First-principles data

Formula & Space group & Theory & ε∞ (isotropic average) & Long-wavelength index of refraction (isotropic average) & Optical anisotropy Δn (ne − no) \\
\hline
SnHfO₃ & R3m, #160 & r2SCAN & 5.208 & 2.282 & -0.089 \\